{"formula": "quadruple perovskite Mn7BiO12", "sg": "Cm, no. 8", "xc": "DFT-HSE06", "hole effective mass along the heaviest direction [mₑ]": 4.7, "hole DOS mass mdh [mₑ]": 2.5, "VB effective density of states at 300 K [cm^-3]": 9.7e+19}
{"formula": "Ca(HSeO4)2·H2O", "sg": "P2_1/c, no. 14", "xc": "r2SCAN+rVV10", "average QTAIM charge of Ca [e]": 1.68, "average QTAIM charge of H [e]": 0.65, "average QTAIM charge of Se [e]": 2.98, "average QTAIM charge of O [e]": -1.14}